Simulation summary

transition state 2 for aqueous-phase rupture of the Ge–Si bond by H₂O with NH$_3$ assistance in a GeH(OH)$_2$-SiH$_3$ cluster representing SiGe, 3 further explicit waters, etchant at 1 mol/L, associative path; at this point: Ge-Si breaks | ωB97M-V/SMD//B3LYP-D4 | Wiberg bond index of the Ge–Si bond to the leaving group: 0.17 | central Ge atomic charge (IAO): 1.44 e | leaving-silicon IAO charge: -0.28 e
nitrogen vacancy with added chlorine near the interface between Si$_2$N$_2$O and (001) silicon, 0.2 angstroms inside the silicon from interface 1 | DFT-r2SCAN (remark: one site in one model; shallow levels aren't counted) | stable charge state at the Si VBM: 1 e | q(E$_F$ = E$_C$), Si: 0.00 e
amorphous ternary oxide containing indium and gallium in a mole ratio of 3 to 1, O atom (bonded to 3 In; 2.96 Å from the defect) at an O vacancy (charge +2; the missing O was bonded to 3 In and 1 Ga; nearest metals In at 2.1 Å, In at 2.2 Å, In at 2.6 Å, Ga at 2.6 Å and In at 3.6 Å) | DFT-r2SCAN (remark: not checked against measurements; a learned potential made the glass; without the cell's charged background, about 0.2 eV higher per unit of positive charge; with the core hole its sign may differ) | initial-state contribution to the O 1s binding energy shift from the average over O atoms in the defect-free film: 0.15 eV | O 1s binding energy shift in the initial-state approximation, relative to the same atom without the defect: 0.39 eV
c-Si, substitutional C adjacent to substitutional Bi (C$_{\mathrm{Si}}$–Bi$_{\mathrm{Si}}$), charge 0, spin 1/2, about C3v symmetry, nucleus: Bi with 1 C at 2.60 Å and 3 Si at 2.65 Å, part of the defect, 2.6 Å from the atom with the most spin | DD-PBE0 on HSE06 geometries (remark: the isotropic part lacks core polarization) | Fermi contact hyperfine coupling of ²⁰⁹Bi: 6531 MHz | anisotropic ²⁰⁹Bi hyperfine constant b (A∥ = a + 2b): 33.9 MHz